Calculated properties

[DFT (r2SCAN)] ordered Mo₀.₇₅W₀.₂₅O₃ (space group Cm) (remark: doubtful: the cell and its end members may not have kept one structure): alloy formation enthalpy from the P4̄21m parent compounds WO₃ and MoO₃ = 1.980 meV/atom
[DFT-PBEsol] Nb2Rh2In (space group I4/mmm): atomic volume = 16.5 Å³ per atom